Calculated properties

At the r2SCAN level, the H-H pair (H_i–H_i) in A-lanthanum oxide (charge +2, at a 4-fold site of O, C1 but nearly Cs symmetry, atom: the other of the defect's two H, with 1 O and 3 La as neighbours) shows a largest eigenvalue of the on-site force-constant matrix (all other atoms held fixed) of 34.6 eV/Å², a middle eigenvalue of the on-site force-constant matrix with all other atoms held fixed of 5.05 eV/Å², a minimum principal value of the onsite force-constant tensor Φii (all other atoms clamped) of 3.40 eV/Å² and a harmonic zero-point energy difference (H minus D) of 92 meV.

At the PBEsol (partly with r²SCAN force constants) + T-matrix and Boltzmann transport level, a Ta interstitial defect (Ta_i) in β-silicon carbide (N_defect = 1e20 cm^-3, charge state +3, free-carrier scattering omitted) (remark: the same calculation in r2SCAN missed its lab check on dopants that give free carriers; the defect's scattering is probably a little low; may not be converged in the phonon mesh; from a small supercell, whose images affect the defect strongly; rough, as a distortion around the defect is nearly unstable) shows a lattice thermal conductivity κL at 200 K of 120 W m⁻¹ K⁻¹, a lattice thermal conductivity κL at 400 K of 89.5 W m⁻¹ K⁻¹ and a lattice thermal conductivity κL at 600 K of 72.5 W m⁻¹ K⁻¹.

At the r²SCAN+rVV10 level, the reaction Cl* + H* → HCl(g) (recombinative desorption) with one atom from each of two neighbouring top atoms that aren't dimerised (GeH-Cl and GeH-H) on otherwise H-passivated Ge(001) 2×1 strained +1.5% in plane (A = 2.64 nm² per surface cell) shows a TS distance between the Cl and H atoms that become bonded of 1.45 angstrom, a transition-state interatomic distance of the Ge–H bond broken in the reaction of 1.96 angstrom, a transition-state interatomic distance of the Ge–Cl bond broken in the reaction of 2.84 angstrom and a lower bound on the imaginary frequency of the transition state of 390 1/cm.

At the r2SCAN level, cubic rocksalt (B1) GaN with 33.3% scandium substitution on the cation sublattice (σ = 0, single SQS configuration, Ga32Sc16N48) shows a unit-cell parameter a of 4.324 angstrom.

According to RPBE//r²SCAN+rVV10, the etch step HBr(g) → Br (on 1 Ti) + H (on 1 O) (HBr splitting its H-Br bond, starting over Ti and O) on hydroxylated (001) surface of anatase TiO2 with 4.7 terminal OH per nm² (surface area of 1.28 nm² per cell) (remark: not checked against measurements; other bonds change too) has a relative energy of the most energetically favourable product found for the same dissociation (separated reactants taken as zero, bonding possibly unlike that in the equation) of 0.24 eV.

According to r2SCAN, orthorhombic NbRuB in Pmma, No. 51 (crystal structure from r²SCAN, cell edges b, c, a in order of increasing length) has a G/A (ballistic) across (001) of 0.285 ×10¹⁵ S/m², a G/A (ballistic) across (100) of 0.363 ×10¹⁵ S/m², a G/A (ballistic) across (010) of 0.740 ×10¹⁵ S/m², a G/A (ballistic) across (110) of 0.722 ×10¹⁵ S/m², a G/A (ballistic) across (101) of 0.324 ×10¹⁵ S/m² and a G/A (ballistic) across (011) of 0.678 ×10¹⁵ S/m².

According to HSE06, vacant O site near the boundary between Al2O3 and GaN(0001) (amorphous Al2O3 on GaN(000-1) (N face), interface no. 2, 1.1 Å from the interface into the Al2O3, site with 3 Al nearest neighbours) (remark: one site in one model; the defect moves or rebonds away from this site; not converged with the cell's size; this method missed its lab check) has a Hubbard U of the defect level, U_eff, with q = -1 as the middle charge state of 0.33 eV.

At the RPBE//rev-vdW-DF2 level, the reaction TiCl* + H* → Ti* + HCl* on Al-terminated γ-TiAl(110) (remark: this method puts whole depositions too far uphill) shows a reaction energy with each species adsorbed separately of 2.42 eV.

According to rev-vdW-DF2, B in place of one Ru atom 2.3 Å below the stepped Ru(10-15) surface (remark: this method missed its lab check on pure metals) has a substitution energy E_sub with BH3 gas minus 3/2 H2 as the B reservoir and solid Ru as the Ru reservoir of 0.10 eV and a segregation energy relative to the equivalent site 3.9 Å below the surface (negative if this site is favored) of -0.79 eV.

According to LAK on r²SCAN geometries, an O atom (bonded to 4 In at 2.13 to 2.24 Å) in amorphous In-Ga mixed oxide with a molar In-to-Ga ratio of 2:1 (pristine, quenched model 1) (remark: such values missed their lab check; a learned potential made the glass) has a nuclear quadrupole coupling constant C_Q of ¹⁷O of 2.57 MHz.

According to r²SCAN with HSE06 band edges, a Ni atom occupying a Si lattice site (Ni_Si) in zinc-blende GeSi (remark: this method missed its lab check on levels) has a no-phonon line energy for hole trapping by the defect in charge state -1 of 0.57 eV.

At the HISS level, the vacancy-Nb pair (V_O–Nb_Hf) in monoclinic hafnium oxide in P2_1/c, No. 14 (O site, CN = 4 (Hf), d_avg = 2.20 Å, M = 1 μB (q = -2), 2 μB (q = -3), metastable at q = -3) shows a ΔQ (-2/-3) of 2.61 amu^½ Å and a largest shift in atomic position between the relaxed -2 and -3 charge states of 0.19 angstrom.

According to r2SCAN, a Ga atom (bonded to 4 O; 3.91 Å from the defect) at an O vacancy holding one H (charge -1; as H on metal; the missing O was bonded to 1 In and 2 Ga; nearest metals Ga at 1.6 Å, In at 1.6 Å, Ga at 2.2 Å, In at 3.1 Å and Ga at 3.6 Å) in amorphous InGaZnO4 (cooled at 3 K/ps) (remark: not checked against measurements; a learned potential made the glass; metals trap two of the electrons, and in HSE06 such forms are almost never as stable as charge +1; without the cell's charged background, about 0.2 eV higher per unit of positive charge; with the core hole its sign may differ) has a Ga 1s BE shift (initial state only) vs. mean Ga BE of the defect-free film of -0.11 eV and a change in the atom's initial-state Ga 1s binding energy on introducing the defect of -0.08 eV.

According to scalar-relativistic r²SCAN, a neutral P atom interacting with a neutral Ru atom in vacuum (Φ = V/VC, with VC the bare-nucleus Coulomb repulsion, lowest electronic state found) (remark: not checked against measurements) has a Coulomb screening factor for atoms 1.1 Å apart of 0.00696, a Coulomb screening factor for atoms 1.2 Å apart of 0.00453, a Coulomb screening factor for atoms 1.3 Å apart of 0.00283, a Coulomb screening factor for atoms 1.4 Å apart of 0.00164, a Coulomb screening factor for atoms 1.5 Å apart of 0.000805 and a Coulomb screening factor for atoms 1.6 Å apart of 0.000220.

At the ωB97M-V//ωB97X-D3(BJ) level, the gas-phase dissociation GaCl(OEt)⁻ → Ga(OEt) + Cl⁻ (remark: not checked against measurements) shows a ΔE_diss(0 K) of 1.28 eV.

According to r²SCAN-D4//ωB97X-D3(BJ), the gas-phase electron-impact dissociative ionization GaI3 + e⁻ → I⁺ + GaI2 + 2e⁻ (remark: not checked against measurements) has a thermochemical onset at 0 K of 13.11 eV.

At the HSE06 on r²SCAN geometries level, an O atom (bonded to 1 Ga and 3 Zn; 2.82 Å from the defect) at an O vacancy (charge 0; the missing O was bonded to 1 In, 1 Ga and 2 Zn; nearest metals Ga at 1.4 Å, Zn at 1.4 Å, In at 2.5 Å, Zn at 2.7 Å and Zn at 3.4 Å) in amorphous In-Ga-Zn oxide (In:Ga:Zn = 1:3:2) (remark: such values missed their lab check; a learned potential made the glass) shows a nuclear quadrupole coupling constant C_Q of ¹⁷O of -2.75 MHz.

At the RPBE//rev-vdW-DF2 level, CF3 adsorbed on Rh(111) precovered with 4.0 N per nm² (1.01 nm² cell) (remark: the same calculation in rev-vdW-DF2 missed its lab check on clean surfaces) shows a formation energy E_f with respect to gaseous HF, CH4 and H2 of 3.22 eV and an adsorption energy penalty vs. the clean surface (positive = weaker binding) of 0.24 eV.

According to r²SCAN+rVV10, one HF molecule in densified non-crystalline SiO2 (site of lowest insertion energy in one supercell, nearest atom of the unperturbed glass 2.53 Å from its center, tightest contact H–O 1.63 Å, thermal motion neglected) (remark: the glass is a bond-switching model) has an atoms-in-molecules (AIM) net molecular charge of -0.05 e, an intramolecular bond length of 0.960 angstrom, a maximum displacement d_max of any glass atom of 0.09 angstrom and an energy cost of deforming the glass of 0.09 eV.

According to r²SCAN+rVV10 with HSE06 band edges, a Cr interstitial defect (Cr_i) in cubic In3AlAs4 in P-43m, No. 215 (ordered compound, μi set to the pure elements) (remark: a lower state may be missing; not checked against measurements) has a defect formation energy with EF halfway between the VBM and CBM of 1.14 eV and an equilibrium charge state for a mid-gap Fermi level of 1 e.

At the HSE06 on r²SCAN geometries level, a Ga atom (bonded to 3 O and 1 H; to 4 O without the defect; 1.91 Å from the defect) at an O vacancy holding two H (charge +2; as one H on metal and a hydroxyl; the missing O was bonded to 2 Ga and 1 Zn; nearest metals Ga at 1.8 Å, Zn at 1.9 Å, Ga at 2.0 Å, Ga at 3.2 Å and Ga at 3.4 Å) in non-crystalline In–Ga–Zn oxide with [In]:[Ga]:[Zn] = 1:1:4 (remark: such values missed their lab check; a learned potential made the glass) shows a ⁷¹Ga C_Q of 41.5 MHz.

At the r²SCAN on PBEsol geometries level, B randomly substituted for Si in cubic nickel disilicide in Fm-3m, No. 225 (12.1 defects per 100 lattice sites, i.e. 18% of the Si sublattice) shows an estimated relative weight of Ni states in the Fermi-level PDOS of 66 %, an estimated relative weight of Si states in the Fermi-level PDOS of 26 % and an estimated relative weight of B states in the Fermi-level PDOS of 8 %.

According to ωB97X-D3(BJ), gaseous LaCp3 (name: tris(cyclopentadienyl)lanthanum) has a zero-point energy of 6.878 eV.

At the HSE06 level, cubic Au4Al in P2_13, No. 198 (r2SCAN-optimized geometry) shows an average Fermi velocity of 6.59 ×10⁵ m/s.

At the r²SCAN-D4//ωB97X-D3(BJ) level, the gas-phase electron-impact dissociative ionization CCl3I + e⁻ → Cl⁺ + CCl2I + 2e⁻ shows a thermochemical onset at 0 K of 15.70 eV.

At the r²SCAN+rVV10 level, polar o-phase (Pca21) Hf0.25Zr0.75O2 containing uncompensated O vacancies at a site concentration of 1.56% (unstressed, one Zr24Hf8O63 special quasi-random structure, single-domain, long axis labelled 1, positive 3 along the polarization relative to the fluorite parent phase) (remark: not checked against measurements) shows a stiffness matrix element C11 of 383 GPa, a stiffness matrix element C22 of 387 GPa, a stiffness matrix element C33 of 364 GPa, a stiffness matrix element C23 of 124 GPa, a stiffness matrix element C13 of 112 GPa and a stiffness matrix element C12 of 151 GPa.

At the ωB97M-V//ωB97X-D3(BJ) level, gas-phase AlOF fragmenting into AlO and atomic fluorine (remark: not checked against measurements) shows a ΔE_diss(0 K) of 5.88 eV.

At the ωB97M-V/SMD//B3LYP-D4 level, the H3PO4-promoted aqueous hydrolysis of the B–O bond in the borosilicate glass model cluster BF2–OSi(OH)3 (3 extra explicit H2O, [etchant] = 1 M, associative pathway) (remark: this method missed its lab check) shows a Gibbs free energy of association of the separated reactants into the reactant complex at 25 °C of 13.9 kJ mol⁻¹, a G(first intermediate, adduct) − G(separated reactants) at 25 °C of -17.5 kJ mol⁻¹, a ΔG of the second intermediate vs. separated reactants (adduct, 25 °C) of -5.8 kJ mol⁻¹, a ΔG‡ for B-O bond cleavage via TS3 measured from the separated reactants at 25 °C of 14.1 kJ mol⁻¹ and a free energy of the product complex with respect to the isolated reactants at 25 °C of -20.8 kJ mol⁻¹.

At the HSE06 level, w-Al0.67Sc0.33N:Gd with Gd at 2.08% of cation sites (σ = 0, single SQS configuration, Al31Sc16GdN48) shows a piezoelectrically stiffened longitudinal sound velocity along the c axis of 8.58 km s⁻¹.

According to ωB97M-V/C-PCM//B3LYP-D4, Ge–Si bond cleavage in GeF3-SiH3 (a cluster model of SiGe) by HF in aqueous solution (3 extra explicit H2O, [etchant] = 1 M, associative pathway) (remark: this method missed its lab check; ωB97M-V's barriers for Ge and SiGe are far above those from measured etch rates) has an activation free energy at 25 °C (largest rise from the reactants or any earlier minimum) of 188.9 kJ mol⁻¹ and a per-bond log10 TST rate (rate in s⁻¹) for 1 M etchant at T = 25 °C of -20.3.

At the r²SCAN-D4//PBE0-D3(BJ) level, the gas-phase reaction [Ag(iPr-amd)]2 → 2 Ag(iPr-amd) (iPr-amd: N,N'-diisopropylacetamidinato) (remark: not checked against measurements) shows a dissociation enthalpy at 298 K of 333.8 kJ mol⁻¹.

According to r²SCAN + a Boltzmann size-effect model, cubic NiZnSb in F-43m, No. 216 (J ⟂ [1-10] within the (110) surface plane, single crystal, Fuchs-Sondheimer-type diffuse surfaces with p = 0) (remark: not checked against measurements; its bulk resistivity comes from a calculation that missed its lab check) has a line resistivity at 295 K (5 nm CD, aspect ratio 1) of 24.1 μΩ·cm, a line resistivity at 295 K (10 nm CD, aspect ratio 1) of 16.2 μΩ·cm and a line resistivity at 295 K (20 nm CD, aspect ratio 1) of 11.9 μΩ·cm.